First-principles data

Formula	Theory	Longitudinal wave velocity of the polycrystalline aggregate [km s⁻¹]	Transverse elastic wave velocity in the polycrystal [km s⁻¹]	θ_D from elastic constants [K]
NaCl-type CaSe	PET-MAD-S 1.6+D3(BJ) (machine-learned potential)	5.089	3.047	340.0